rev-vdW-DF2 run on reaction TaH3Cp2* + H* → TaH2Cp2* + H2* on Si-terminated TaSi2(10-12) finished: stretched Ta-H bond length in the TS geometry (bond breaking) = 2.19 angstrom, forming H–H bond length in the transition state = 0.96 angstrom, magnitude of the imaginary vibrational wavenumber at the saddle point, slab kept rigid = 537 cm^-1, net QTAIM charge on the adsorbate in the transition state = -0.16 e, ZPE correction to the forward barrier = -0.07 eV